According to r2SCAN, Ga4TaNb3O16 [C2] has a cell volume per atom of 11 Å^3/atom.

According to PET-OMat-S (machine-learned potential), Mg2Pt6B [Fm-3m] has a cell volume per atom of 15 Å^3/atom.

According to SevenNet-l3i5 (machine-learned potential), Sr3SeTe2 [Immm] has a cell volume per atom of 36 Å^3/atom.

According to r2SCAN, Sc2CuAgO4 [P2/m] has a cell volume per atom of 13 Å^3/atom.

According to PBEsol, YZnPO [C2/m] has a cell volume per atom of 16 Å^3/atom.

At the r2SCAN+rVV10 level, Pb2CdO2I2 [C2/m] shows a cell volume per atom of 25 Å^3/atom.

According to r2SCAN, MnCo8 [I4/mmm] has a cell volume per atom of 11 Å^3/atom.

At the PBEsol level, CaZnAsH [Cmc21] shows a cell volume per atom of 17 Å^3/atom.

At the r2SCAN level, Ba3Sr2Pt [Immm] shows a cell volume per atom of 53 Å^3/atom.

According to MACE-MPA-0 (machine-learned potential), Nb3Co2RuSi3 [Amm2] has a cell volume per atom of 14 Å^3/atom.

At the PBEsol level, PuIr2Si2 [P4/nmm] (remark: not the ground state) shows a cell volume per atom of 16 Å^3/atom.

According to r2SCAN, LaCuGe2 [Cmcm] has a cell volume per atom of 20 Å^3/atom.